DFT results

## LaYGa2Al2 in No. 164, (11-20) facet, 8.6 Å slab
HSE06 hybrid DFT results
density of states within about 0.2 eV of the Fermi energy: 0.428 states/eV per atom

## Zr4Co in No. 72
r2SCAN meta-GGA results
density of states within about 0.2 eV of the Fermi energy: 1.173 states/eV per atom

## TiRh2, (010) film, roughly 8 Å in thickness, outermost Rh sites occupied by Ni
r2SCAN meta-GGA results
density of states within about 0.2 eV of the Fermi energy: 0.684 states/eV per atom

## BaPd2Al5 in Immm
r2SCAN+rVV10 results
density of states within about 0.2 eV of the Fermi energy: 0.310 states/eV per atom

## PtPd5 in No. 12, (100) facet, 6.7 Å slab
DFT (PBEsol) results
density of states within about 0.2 eV of the Fermi energy: 2.341 states/eV per atom

## TaNi3 in P63/mmc, (0001) surface, 8.5 Å film
optB86b-vdW results
density of states within about 0.2 eV of the Fermi energy: 0.669 states/eV per atom

## W2MoGe2Si4 in No. 107, (110) facet, 4.6 Å slab
r2SCAN meta-GGA results
density of states within about 0.2 eV of the Fermi energy: 0.650 states/eV per atom

## KRh2P2 in I4/mmm, (100) surface, 7.8 Å film
r2SCAN meta-GGA results
density of states within about 0.2 eV of the Fermi energy: 0.662 states/eV per atom

## LaZn2As2, (10-11) film, thickness: approx. 10 Å, indexing: ordered cell
HSEsol+SOC results
density of states within about 0.2 eV of the Fermi energy: 0.313 states/eV per atom

## FeAu4 in No. 139, (001) facet, 9.9 Å slab
r2SCAN meta-GGA results
density of states within about 0.2 eV of the Fermi energy: 0.412 states/eV per atom
spin polarization near E_F: -37.90 %
largest local magnetic moment (spin contribution): 3.314 μ_B

## Ca2Cu3Ge in No. 194, (10-10) facet, 4.6 Å slab
r2SCAN meta-GGA results
remark: doubtful
density of states within about 0.2 eV of the Fermi energy: 0.423 states/eV per atom

## CuP4, (010) film, thickness ≈ 7 Å
DFT-LDA results
density of states within about 0.2 eV of the Fermi energy: 0.324 states/eV per atom

## Mo2ReS5Te in No. 8
r2SCAN+D3(BJ)-ATM+SOC results
density of states within about 0.2 eV of the Fermi energy: 0.379 states/eV per atom

## Y2PdGa2 in No. 12, (010) facet, 8.6 Å slab
BEEF-vdW results
density of states within about 0.2 eV of the Fermi energy: 0.852 states/eV per atom

## Sc2Cu2Bi in P4/mbm, (101) surface, 8.4 Å film
r2SCAN+SOC results
density of states within about 0.2 eV of the Fermi energy: 0.597 states/eV per atom

## MnSnSe4 in No. 10
HSE06 hybrid DFT results
density of states within about 0.2 eV of the Fermi energy: 0.106 states/eV per atom
spin polarization near E_F: 82.96 %
largest local magnetic moment (spin contribution): 3.798 μ_B